DFT results

cubic AlNi in Pm-3m, No. 221, in uniaxial strain normal to (100), lateral lattice held by r2SCAN (remark: run without spin, though a magnetic state lies lower at the highest stress) => bond length d of the most stretched Ni–Ni pair at a tensile strain of 15% 3.290 Å, bond length d of the most stretched Ni–Ni pair at a tensile strain of 18% 3.375 Å
hexagonal MoP in P-6m2, No. 187, free-standing 0.8 nm thick (0001) film, 5 atomic layers, both faces Mo-terminated, with 5.5 N atoms/nm² adsorbed in an ordered layer on the top face by r2SCAN => N height above the topmost atom of the film 0.93 Å, shortest N–Mo adsorbate–substrate distance 1.94 Å
S-covered RuAl(110) at a coverage of 12.0 S atoms/nm², starting from the clean surface, reaction S(g) → S(surface), 1.00 nm² cell by rev-vdW-DF2//r2SCAN+rVV10 (remark: r2SCAN+rVV10 missed its lab check; a rebuilt layer, which a real surface needn't reach; r2SCAN+rVV10's magnetism here may be an artefact) => ΔE_r averaged over coverage from 0 to this value -4.67 eV
InGaZnO4 in a low-density amorphous state at 5.53 g/cm³, O atom (bonded to 1 In, 1 Ga and 1 Zn; 3.62 Å from the defect) at an O vacancy holding one H (charge -1; as H on metal; the missing O was bonded to 1 In, 1 Ga and 2 Zn; nearest metals Zn at 1.9 Å, Ga at 1.9 Å, In at 2.3 Å, Zn at 2.4 Å and Ga at 3.5 Å) by r2SCAN (remark: such values missed their lab check; a learned potential made the glass; it may ionize in a larger cell; metals trap two of the electrons, and in HSE06 such forms are almost never as stable as charge +1) => ¹⁷O C_Q 5.32 MHz, electric field gradient asymmetry parameter 0.64
bare Mo(110) surface, reaction Mo(NtBu)2(NMe2)2 → Mo(NtBu)2(NMe2)* + NMe2* (Mo(NtBu)2(NMe2)2 = bis(tert-butylimido)bis(dimethylamido)molybdenum) at a full inhibitor layer of butanal (bound by butanal → C4H7O* + ½ H2; 5.9 per nm²), less one molecule per cell,, 1.54 nm² cell, gas at 10 Pa by transition-state theory on r2SCAN+rVV10 (remark: not checked against measurements; a structure isn't fully relaxed; from a constrained structure, not a true saddle; with estimated vibrations) => activation energy for reaction out of the adsorbed state from the Arrhenius equation at 250 °C 5.18 eV, log₁₀ of the Arrhenius prefactor for the surface reaction starting from the adsorbed state, in s⁻¹, at 250 °C 8.5, log10 of the first-order rate constant for reaction of the adsorbed species, in s⁻¹, at 250 °C -41.4, lg of the reactive collision probability at the surface at 250 °C -55.1
clean Cu(111) vs. amorphous SiO2 with 4.1 OH/nm², initial uptake of isopropoxodimethylaluminium after the inhibitor (dimethylamino)trimethylsilane (100 Pa; a layer with a one-molecule gap in each cell wherever it stays), precursor at 10 Pa by transition-state theory on optB88-vdW//r2SCAN+rVV10 (no better than guessing on published processes) (remark: r2SCAN+rVV10 missed its lab check on sticking probabilities; first steps on ideal surfaces, not a film's selectivity; one patch of a glass that a learned potential made; the reference surface relaxed to a lower form; the slab has a lower form; this approach missed its lab check on selectivity; uptake on Cu(111) may be too high; uptake on SiO2 is rough) => orders of magnitude by which uptake on Cu(111) is faster than on SiO2 at 150 °C -0.1, orders of magnitude by which uptake on Cu(111) is faster than on SiO2 at 250 °C -0.5
decomposition of adsorbed Hf(HBr)NBr to adsorbed HfNBr and adsorbed HBr on Hf/N-terminated HfN(100) by harmonic transition-state theory on rev-vdW-DF2 (remark: this method missed its lab check on barriers; the program warned about an electronic state; freeing the products takes more than this barrier; a reactant or product has no intact minimum; further bonds break past the saddle) => log10(k_f/s⁻¹) at 200 °C 9.6, log10(k_f/s⁻¹) at 300 °C 10.2, log10(k_f/s⁻¹) at 400 °C 10.6
aqueous cleavage of the Ge-Si bond of Ge(OSiH3)(SiH3)2-SiH3 (a cluster model of SiGe under its native oxide) by F⁻, 3 further explicit waters, etchant at 1 mol/L, associative path by ωB97M-V/C-PCM//B3LYP-D4 (remark: this method missed its lab check; in ωB97M-V/SMD it lies below a neighboring minimum, so is no barrier from that side) => Gibbs energy of the second transition state relative to the separated reactants (Ge-O forms and Ge-Si breaks, 25 °C) 128.9 kJ/mol
decomposition of MoOCl2* into MoOCl* and Cl* over the Mo/Si-terminated (110) facet of MoSi2 in its tetragonal phase by harmonic transition-state theory on RPBE//rev-vdW-DF2 (remark: the saddle has no imaginary mode on a rigid slab) => log10(k_f/s⁻¹) at 200 °C 13.0, log10(k_f/s⁻¹) at 300 °C 13.1, log10(k_f/s⁻¹) at 400 °C 13.1, log10 of the site-normalized backward rate constant in s⁻¹ at unit coverages, 300 °C 9.9
an isolated pair of neutral N and Te atoms, lowest electronic state found, classical scattering by the repulsive part of the potential, by centre-of-mass energy by scalar-relativistic MP2 (remark: not checked against measurements) => momentum-transfer cross section at 100 eV 3.10 Å², momentum-transfer cross section at 300 eV 1.79 Å², momentum-transfer cross section at 1000 eV 0.859 Å², momentum-transfer cross section at 3000 eV 0.380 Å²
surface reaction CH2CH(C)O_ads → CHCH(C)O_ads + H_ads on single-crystal Rh(211) by harmonic transition-state theory on rev-vdW-DF2 (remark: this method missed its lab check on barriers) => log10(k_f/s⁻¹) at 200 °C 4.9, log10(k_f/s⁻¹) at 300 °C 6.4, log10(k_f/s⁻¹) at 400 °C 7.4, log10 of the site-normalized backward rate constant in s⁻¹ at unit coverages, 300 °C 6.9
α-GaN, complex of a fluorine interstitial and a substitutional aluminum impurity at the gallium site, charge -1, atom: N with 3 Ga at 1.91 to 2.01 Å, 1 Al at 1.96 Å and 1 F at 2.36 Å, 2.0 Å from the defect by HSE06 ΔSCF on r2SCAN geometries (remark: such values missed their lab check) => ΔBE(N 1s) vs. defect-free bulk -0.90 eV